DFT results

1. Si-H bond scission in Si(OSiH3)2(SiH3)-H by water, helped by H3PO4, in aqueous solution (cluster model of native silicon oxide), 3 further explicit waters, etchant at 1 mol/L, associative path: r2SCAN-D4/SMD//B3LYP-D4 (remark: this method missed its lab check) activation free energy at 25 °C (largest rise from the reactants or any earlier minimum) 79.2 kJ/mol, log10 of the reaction rate per bond in 1/s from the Eyring equation at 25 °C with 1 M etchant -1.1